First-principles data

formula; space group; system; theory; remark; result
the reaction 5 Mo(CO)6(g) + 6 SiH2I2(g) → Mo5Si3(s) + 3 SiI4(g) + 30 CO(g) + 6 H2(g); -; -; rev-vdW-DF2; this method missed its lab check, putting depositions too far uphill; "reaction energy (electronic) 21.75 eV; thermodynamic driving force as ΔG of reaction at 200 °C, each gas at 1 bar 1.92 eV; thermodynamic driving force as ΔG of reaction at 300 °C, each gas at 1 bar -1.83 eV; thermodynamic driving force as ΔG of reaction at 400 °C, each gas at 1 bar -5.54 eV"
Al₂MgO₄ spinel; #227; Nb substituting for Mg (Nb_Mg); HSE; "less sure for a partly filled d or f shell; the host's gap may be too narrow"; "charge-state transition level (+3/+2) referenced to the VBM 3.00 eV; charge-state transition level (+3/+2) under the CBM 4.18 eV; charge-state transition level (+2/+1) referenced to the VBM 3.81 eV; charge-state transition level (+2/+1) under the CBM 3.37 eV; charge-state transition level (+1/0) referenced to the VBM 6.07 eV; charge-state transition level (+1/0) under the CBM 1.11 eV"
Ti(CH3)Cp2 adsorbed on Si/Ti-terminated C54-TiSi2(131) (axes a < b < c); -; -; optB88-vdW//rev-vdW-DF2; "the same calculation in rev-vdW-DF2 missed its lab check; an adsorbate's ring lies on the surface, and has nearly left its metal"; formation energy relative to Ti(s), CH₄(g) and H₂(g) 8.11 eV
orthorhombic ZrSi₂; #63; Mo diffusion via vacancies, substitutional on the Zr site, bound to V_Zr, lattice parameters c < a < b; RPBE on r2SCAN geometries; not checked against measurements; E_b(solute–vacancy), with E_b > 0 for attraction 0.36 eV
gaseous Ti(NMe2)(OH); -; name: (dimethylamido)(hydroxo)titanium; G0W0@ωB97X-D3(BJ)//ωB97X-D3(BJ); not checked against measurements; "binding energy of the occupied level numbered 1 from the HOMO, degenerate sets counted once 6.3 eV; binding energy of the occupied level numbered 2 from the HOMO, degenerate sets counted once 7.2 eV; binding energy of the occupied level numbered 3 from the HOMO, degenerate sets counted once 8.3 eV; binding energy of the occupied level numbered 4 from the HOMO, degenerate sets counted once 10.8 eV; binding energy of the occupied level numbered 5 from the HOMO, degenerate sets counted once 11.3 eV; binding energy of the occupied level numbered 6 from the HOMO, degenerate sets counted once 13.2 eV"
wurtzite ZnO; #186; Li interstitial defect complexed with Mg substituting for Zn (Liᵢ–Mg_Zn), charge +1, Cs symmetry, local vibrational mode: the highest of 5; r²SCAN; may lie within the host's longitudinal optical band; angle between the c axis and the displacement of the defect Li atom 88 degrees
cubic AlSb; #216; interstitial Zn at the core of the 30° Shockley partial dislocation with Al core atoms, Burgers vector 1/6⟨112⟩, line along ⟨110⟩, glide plane (111), core structure: glide set, with its core atoms paired along the line, one defect per 17.5 Å of line; r²SCAN; -; "distance between Zn and its closest neighboring atom at the core, charge 0 2.84 Å; q_Löwdin(Zn) at the dislocation core, defect charge q = 0 0.69 e; distance from the dislocation core center to the most stable site, q = 0 1.6 Å; excess Voronoi volume of its most stable site in the clean dislocation core, for charge state 0 5.2 %"
amorphous Ga-Zn oxide (Ga:Zn = 1:1); -; "Zn atom (bonded to 4 O; 3.59 Å from the defect) at an O vacancy holding one H (charge -1; as H on metal; the missing O was bonded to 2 Ga and 1 Zn; nearest metals Zn at 1.7 Å, Ga at 1.7 Å, Ga at 2.1 Å, Zn at 3.4 Å and Ga at 3.5 Å)"; r²SCAN; "not checked against measurements; a learned potential made the glass; metals trap two of the electrons; without the cell's charged background, about 0.2 eV higher per unit of positive charge; with the core hole its sign may differ"; "Zn 1s binding energy shift without final-state effects, relative to the Zn average in the defect-free film 0.11 eV; initial-state zinc 1s core-electron binding energy minus that of the same atom without the defect -0.07 eV"
diffusion of the interstitial F in bulk L12 Al3Sc; -; -; RPBE; not checked against measurements; migration energy (E_m) 0.50 eV
non-crystalline In-Zn oxide of metal composition In:Zn = 1:5; -; O atom (neighbours Zn at 1.94 Å (which has 4 O), Zn at 1.94 Å (4 O), In at 2.06 Å (5 O)), pristine structure from quench run 6, 1 eV line broadening, absolute energy scale set by the measured peak of ZnO; LAK with a full core hole on r2SCAN geometries; "not checked against measurements; a learned potential made the glass"; O K-edge XANES peak cross-section (only peak) 1.00 Mb
Pt(MeCp)Me3 adsorbed on Si(100)-(2×1), with one NH2 and one H on each dimer, and every NH2 on the same side of the row; -; coverage 0.85 × 10¹⁴ cm⁻², molecular state; HSE06-D3//r2SCAN+rVV10; not checked against measurements; ΔE_ads (negative means binding) -0.75 eV
bare rutile SnO2(110); -; ordered monolayer of the thiol C6H5F9S (R-SH → RS* + H*, R = 1H,1H,2H,2H-perfluorohexyl, H* on a surface anion), 1.86 molecules per nm², 2 per cell; rev-vdW-DF2; sensitive to the slab's thickness; "gauche defect count of the molecular tails 0 per cell; average number of bonds formed with the substrate 1 per molecule; average adsorbate–substrate bond length d(S–Sn) 2.50 Å"